Calculated properties

α-cristobalite SiO2(101) with 4.9 single silanols per nm², band of the antisymmetric N-C stretch of CH3 bonded to N (mixed with the rock of CH3 bonded to N; the lower in wavenumber of 2 such; one mode per cell) at the reacting site after the step O-HfCl3* + Me2NNH2 → O-HfCl2(NHNMe2)* + HCl (earlier: HfCl4 binds at O-H and loses Cl as HCl), 1.6 nm² cell
functional: PBEsol
remark: not checked against measurements; the product may have lower forms
surface-normal component of the infrared intensity per cell: 4.2 km/mol

amorphous InGaZnO4 with 6.9 OH/nm², band of the scissor of CH2 bonded to C and N (mixed with the antisymmetric deformation of CH3 bonded to C; 2 modes per cell) at the reacting site before the step O-SiH2(NEt2)* + H2O → O-SiH2(OH)* + HNEt2 (earlier: SiH2(NEt2)2 binds at O-H and loses NEt2 as HNEt2), 1.2 nm² surface cell
functional: PBEsol
remark: not checked against measurements; one small patch, and a learned potential made the glass
surface-normal component of the infrared intensity per cell: 9.1 km/mol

β-Si3N4(10-10) with 4.5 NH2 and 4.5 NH per nm², band of the symmetric N-H stretch of weakly hydrogen-bonded NH2 bonded to Si (one mode per cell) at the reacting site after the step N-H* + Hf(NMe2)4 → N-Hf(NMe2)3* + HNMe2, 1.3 nm² cell
functional: PBEsol
remark: not checked against measurements; the product may have lower forms; rough, from few k-points
per-cell infrared absorption intensity summed over x and y in the surface plane: 160 km/mol

otherwise H-covered Si(110), band of the bend of SiH bonded to three Si (4 modes per cell) at the reacting site after the step H2O(g) → OH* + H* (at two bonded surface atoms (bare Si and bare Si)), 1.3 nm² cell
functional: PBEsol
remark: not checked against measurements; the product may have lower forms; rough, from few k-points
per-cell infrared absorption intensity summed over x and y in the surface plane: 1100 km/mol